Q: What does transition-state theory on r²SCAN+rVV10 with PBEsol's prefactor give for a single Cu adatom at a close-packed step, with Ru in every second site of its edge, of Cu(100) (remark: this method missed its lab check on barriers; the added element's arrangement is assumed; the prefactor is assumed, and may be tenfold off)?
A: The rate constant k(25 °C) per path for descent of the step by the exchange mechanism is 7e+06 s⁻¹, the rate constant k(100 °C) per path for descent of the step by the exchange mechanism is 9.9e+07 s⁻¹, the rate constant k(250 °C) per path for descent of the step by the exchange mechanism is 2e+09 s⁻¹ and the rate constant k(400 °C) per path for descent of the step by the exchange mechanism is 1.1e+10 s⁻¹.

Q: What does transition-state theory on RPBE with PBEsol's prefactor give for one adsorbed molybdenum atom at a step with a triangular microfacet (B type) on the (0001) surface of ruthenium (remark: the same calculation in r2SCAN+rVV10 missed its lab check on barriers; the prefactor is assumed, and may be tenfold off)?
A: The rate constant k(25 °C) per path for descent of the step by the exchange mechanism is 30000 s⁻¹, the rate constant k(100 °C) per path for descent of the step by the exchange mechanism is 1.2e+06 s⁻¹, the rate constant k(250 °C) per path for descent of the step by the exchange mechanism is 8.5e+07 s⁻¹ and the rate constant k(400 °C) per path for descent of the step by the exchange mechanism is 8.9e+08 s⁻¹.

Q: What does transition-state theory on RPBE with r²SCAN+rVV10's prefactor give for a single Mo adatom at a close-packed step on Mo(110) with 50% Sn in the edge row, at every other site (remark: the same calculation in r2SCAN+rVV10 missed its lab check on barriers; the adatom is metastable, as it's lower once it enters or rearranges the surface; the added element's arrangement is assumed; the prefactor is assumed, and may be tenfold off)?
A: The rate constant k(25 °C) per path for descent of the step by the exchange mechanism is 28 s⁻¹, the rate constant k(100 °C) per path for descent of the step by the exchange mechanism is 4300 s⁻¹, the rate constant k(250 °C) per path for descent of the step by the exchange mechanism is 1.3e+06 s⁻¹ and the rate constant k(400 °C) per path for descent of the step by the exchange mechanism is 3.2e+07 s⁻¹.

Task: estimate the transition-state theory on RPBE with r²SCAN+rVV10's prefactor result for an isolated Mo adatom at the A-type step (square microfacet) of Ir(111) (remark: the same calculation in r2SCAN+rVV10 missed its lab check on barriers; the prefactor is assumed, and may be tenfold off).
Answer: rate constant k(25 °C) per path for descent of the step by the exchange mechanism 700 s⁻¹, rate constant k(100 °C) per path for descent of the step by the exchange mechanism 63000 s⁻¹, rate constant k(250 °C) per path for descent of the step by the exchange mechanism 1.1e+07 s⁻¹ and rate constant k(400 °C) per path for descent of the step by the exchange mechanism 1.8e+08 s⁻¹

Q: What does transition-state theory on RPBE with PBEsol's prefactor give for a single Rh adatom at a B step (with a triangular microfacet), with Ag in every second site of its edge, of Rh(111) (remark: the same calculation in r2SCAN+rVV10 missed its lab check on barriers; the adatom is metastable, as it's lower once it enters or rearranges the surface; the added element's arrangement is assumed; the prefactor is assumed, and may be tenfold off)?
A: The rate constant k(25 °C) per path for descent of the step by the exchange mechanism is 1.2e+06 s⁻¹, the rate constant k(100 °C) per path for descent of the step by the exchange mechanism is 2.1e+07 s⁻¹, the rate constant k(250 °C) per path for descent of the step by the exchange mechanism is 5.7e+08 s⁻¹ and the rate constant k(400 °C) per path for descent of the step by the exchange mechanism is 3.6e+09 s⁻¹.

Task: estimate the transition-state theory on RPBE result for a single Ir adatom at a close-packed step of fcc Co(100) (remark: the same calculation in r2SCAN+rVV10 missed its lab check on barriers; the adatom is metastable, as it's lower once it enters or rearranges the surface; the prefactor is assumed, and may be tenfold off).
Answer: rate constant k(25 °C) per path for descent of the step by the exchange mechanism 0.13 s⁻¹, rate constant k(100 °C) per path for descent of the step by the exchange mechanism 59 s⁻¹, rate constant k(250 °C) per path for descent of the step by the exchange mechanism 64000 s⁻¹ and rate constant k(400 °C) per path for descent of the step by the exchange mechanism 3.1e+06 s⁻¹

Task: estimate the transition-state theory on RPBE result for an isolated Ti adatom at the A-type step (square microfacet) of Ni(111) (remark: the same calculation in r2SCAN+rVV10 missed its lab check on barriers; the prefactor is assumed, and may be tenfold off).
Answer: rate constant k(25 °C) per path for descent of the step by the exchange mechanism 9.6e+09 s⁻¹, rate constant k(100 °C) per path for descent of the step by the exchange mechanism 3e+10 s⁻¹ and rate constant k(250 °C) per path for descent of the step by the exchange mechanism 1.1e+11 s⁻¹

Task: estimate the transition-state theory on PBEsol with r²SCAN+rVV10's prefactor result for a single Al adatom at an A step (with a square microfacet), with Si in every second site of its edge, of Al(111) (remark: the same calculation in r2SCAN+rVV10 missed its lab check on barriers; the adatom is metastable, as it's lower once it enters or rearranges the surface; the added element's arrangement is assumed; the prefactor is assumed, and may be tenfold off; only a scale, as the barrier is under 3 kT).
Answer: rate constant k(25 °C) per path for descent of the step by the exchange mechanism 2.1e+12 s⁻¹, rate constant k(100 °C) per path for descent of the step by the exchange mechanism 2.3e+12 s⁻¹, rate constant k(250 °C) per path for descent of the step by the exchange mechanism 2.5e+12 s⁻¹ and rate constant k(400 °C) per path for descent of the step by the exchange mechanism 2.7e+12 s⁻¹